1. wurtzite indium phosphide: PBE+D3(BJ) bulk modulus B 64 GPa [experimental value: InP (F-43m): bulk modulus 72.5 GPa]